compound	space group	case	method	remark	result
SnGeC<sub>2</sub>	R3m	-	HSEsol	-	calculated band-gap energy 1.93 eV
3C-silicon carbide	F-43m	neutral H in an interstitial position (H<sub>i</sub>), in the carbon-rich limit, using a cell of 54 atoms	GGA-PBE	doubtful: it includes the strain energy of another functional's geometry	energy of formation 2.87 eV
In<sub>2</sub>Ga<sub>3</sub>AlAs<sub>6</sub>	Cm	neutral In vacancy (V<sub>In</sub>) (site 2 of 2), periodic cell with 36 atoms	GGA-PBEsol	-	average outward breathing displacement of the defect's nearest neighbours -0.389 Å; displacement d<sub>max</sub> of the most displaced host atom 0.525 Å
Mg<sub>3</sub>ZnO<sub>4</sub>	Pm-3m	neutral O vacancy (V<sub>O</sub>) (next to 4 Mg and 2 Zn), periodic cell with 32 atoms	PBE0	-	calculated maximum bandgap in the neighbourhood of the Fermi energy 3.860 eV; calculated E<sub>gap</sub> (HOMO-LUMO) 3.860 eV
skippenite (Bi<sub>2</sub>Se<sub>2</sub>Te)	-	isolated sheet, 1-layer	PBE+D3(BJ)	-	nearest-neighbor distance averaged over all atoms 2.941 Å; z<sub>max</sub> − z<sub>min</sub> of the atomic positions 7.320 Å; length of lattice vector a 4.199 Å
Mg<sub>2</sub>Sb<sub>3</sub>	P-3m1	-	r2SCAN meta-GGA	-	density of states within about 0.2 eV of the Fermi energy 0.308 states/eV per atom
Ga<sub>4</sub>Al<sub>3</sub>As<sub>7</sub>	R3m	Cd at the Al position (Cd<sub>Al</sub>) (site 2 of 3), substitution level 1/9	r2SCAN meta-GGA	-	substitution energy 1.65 eV
(110)-oriented RbNaTiF<sub>6</sub> surface	F-43m	6.0 Å thick film	PET-OMAD-S (machine-learned potential)	-	E<sub>surf</sub> 0.28 J/m²
delta′-Ti2N	I41/amd	(001) surface, 6.7 Å film	PET-OMAD-S (machine-learned potential)	-	E<sub>surf</sub> 1.89 J/m²
ZrSiN<sub>2</sub>F<sub>2</sub>	-	thin (010)-oriented layer, thickness t ≈ 7 Å (ordered-cell indices), Cl substitution at the outermost F sites	HSE06@PBE	-	VBM depth below vacuum 6.74 eV
HfSnZrTiS<sub>8</sub>	P2/m	-	rev-vdW-DF2	-	calculated band-gap energy 0.00 eV
InGaAlAs3	P3m1	-	GGA-PBE	-	length of lattice vector a 4.165 Å; length of lattice vector c 10.22 Å